First-principles data

compound	symmetry	case	measured	theory	remark	result
AlZn3ScO6	No. 160	-	-	r²SCAN	-	static dielectric constant 11
Na2PbI4	Cmmm	+2.4% biaxial strain in the (001) plane, other dimensions held	-	r²SCAN	without LO-TO splitting	highest zone-center phonon 147 cm⁻¹
TcKRb2O4	No. 82	-	-	HSE	-	electron effective mass 1.53 electron masses
MgLiTeI	No. 160	-	-	GGA-PBEsol	-	shear modulus (Hill average) 7.69 GPa; Young's modulus (Hill average) 20.82 GPa; elastic constant C11 39.66 GPa; elastic constant C12 20.56 GPa; elastic constant C13 15.34 GPa
TaSr2NO3	No. 63	-	-	r²SCAN	without LO-TO splitting	highest zone-center phonon 994 cm⁻¹
GaBa3O5	No. 140	-	-	AM05	doubtful: it includes the strain energy of another functional's geometry	formation energy -2.4 eV per atom
ZnAu2Pt	No. 123	-	-	rMS-RPBEl	-	density of states within about 0.2 eV of the Fermi level 0.166 states/eV per atom; mean Fermi velocity 7.535 10⁵ m/s
VTlCs2Se4	No. 121	-	-	r²SCAN	without LO-TO splitting	highest zone-center phonon 380 cm⁻¹
SnCaK2S4	No. 10	-	-	HSE	-	density 3.004 g/cm³; mean distance to the nearest neighbour 2.759 Å; lattice constant a 6.939 Å; lattice constant b 3.983 Å; lattice constant c 7.649 Å; β of the conventional cell 107.2 °
B5N4Sb	No. 82	-	-	GFN1-xTB (tight binding)	without LO-TO splitting	highest zone-center phonon 1045 cm⁻¹
In6PSb5	C222	-	-	r²SCAN	-	longest distance from In to its first shell of neighbours 2.847 Å
AlIn5SbAs5	P1	-	-	MACE-MPA-0 (machine-learned potential)	-	bulk modulus 42 GPa
FeMnB2	No. 38	+3% biaxial strain parallel to (001)	-	PBEsol+DMFT	-	largest lasting moment of a d shell in the paramagnet 1.714 μB; largest instantaneous moment of a d shell 2.481 μB
Hf3Te2	No. 139	+4.5% axial strain in the [100] direction	-	rev-vdW-DF2	-	volume 26 Å³ per atom
Mo4RuNb2	No. 160	-	-	r²SCAN	-	density of states within about 0.2 eV of the Fermi level 0.690 states/eV per atom
Mo3HfN4	No. 221	-	-	r²SCAN	-	density of states within about 0.2 eV of the Fermi level 0.738 states/eV per atom
InGa2AlN2P2	Pm	-	-	RPA@r2SCAN	-	formation energy -0.4 eV per atom
caesium hexachloroplumbate(IV)	No. 164	-	-	HISS+SOC	-	theoretical band gap 3.4 eV
iridium	No. 166	-	Ir (ccp, Fm-3m): density 22.65 g/cm³ (293 K)	r²SCAN	-	density 22.26 g/cm³; mean distance to the nearest neighbour 2.712 Å; lattice constant a 2.727 Å; lattice constant c 20.03 Å; shortest distance from Ir to another atom 2.712 Å
Mg3Hf2TiZr3Pd3	Cmm2	-	-	GGA-PBEsol	doubtful: it relaxed to a cell whose proportions differ from the given one's by over 8%	bulk modulus 95 GPa
AlInS2	No. 140	-	-	GGA-PBEsol	-	density of states within about 0.2 eV of the Fermi level 0.057 states/eV per atom; shear modulus (Hill average) 26.88 GPa; Young's modulus (Hill average) 66.04 GPa; elastic constant C11 74.49 GPa; elastic constant C12 24.74 GPa; elastic constant C13 11.62 GPa
rhombohedral barium metatitanate	-	+3% biaxial strain parallel to (10-10)	-	r²SCAN	-	lowest optical phonon at the zone centre (negative if imaginary) 148.8 cm⁻¹
Ag2PbZrS2Se2	C2	-	-	DFT-LDA	-	volume 23 Å³ per atom
Ga4PN2Sb	P-4m2	-	-	HSE12	-	density of states within about 0.2 eV of the Fermi level 0.157 states/eV per atom